Calculated properties

## trigonal Ni-Al compound NiAl (11-20) surface [P3m1], d_slab = 8.2 Å
r2SCAN results
N(E) within ~0.2 eV of EF: 0.704 states/eV per atom

## Sc2SbSe [Pnma], (100) surface, 10.2 Å film
r2SCAN results
N(E) within ~0.2 eV of EF: 0.579 states/eV per atom